We ran DFT-r2SCAN on P substituting for Si at the B20 CoSi(001)/O-terminated α-quartz SiO2(0001) coincidence interface (substituting on the most open Si site, one solute atom per 1.54 nm², matched at 8:7 surface cells, rotated by 0°, SiO2 strained by 2.9% and 1.8%) (remark: not checked against measurements; an idealized interface, with no sites tried inside the SiO2; the partner has distorted; r2SCAN probably overstates its magnetism; the host has moments that may be an artifact; the interface was relaxed in a higher electronic state) and found that its ΔE_seg from a substitutional site in bulk CoSi (negative = attractive) is -0.42 eV.